compound, symmetry, system, theory, volumetric change [%]
MgCd2S3, No. 186, at p = 4.5 GPa, DFT (r2SCAN), -6.266